Calculated properties

When diffusion of interstitial Ge in AlAs (neutral) is calculated with CCSD(T) embedded in RPA+, the activation energy for 3D migration is 0.65 eV.

When migration of the P_{N}–V_{N} pair in BN (hexagonal, +1 charge state) is calculated with RPA+ on r²SCAN's orbitals (remark: this method missed its lab check), the diffusion barrier in the (0 0 1) plane is 5.24 eV.

When S migration by the vacancy mechanism in Ti2S3 (space group Cc) (path: the easiest) is calculated with r²SCAN on a learned potential's paths, the activation energy for migration is 1.83 eV.

When W migration by the interstitial mechanism in Y2O3 (space group Ia-3) (bixbyite, charge +6) is calculated with r2SCAN (remark: In r2SCAN a form with the displaced host atom further from the guest, or the host further rearranged, lies up to 0.9 eV below the lowest compact form), the migration barrier for 3D diffusion is 2.08 eV.

When diffusion of interstitial C in MgO (+4 charge state) is calculated with HSE06 (remark: this method missed its lab check), the activation energy for 3D migration is 2.68 eV.

When diffusion of interstitial Au in Ge (+1 charge state) is calculated with r2SCAN, the migration barrier for 3D diffusion is 0.25 eV.

When H migration by the interstitial mechanism in SnO2 (rutile, charge +1) is calculated with CCSD(T) embedded in RPA+ (remark: this method missed its lab check), the activation energy for migration along [0 0 1] is 0.84 eV.

We ran HSE06 on diffusion of interstitial Co in BAs (space group F-43m) (zinc-blende, +1 charge state, unpaired electrons: 2) and found that its migration barrier for 3D diffusion is 1.99 eV.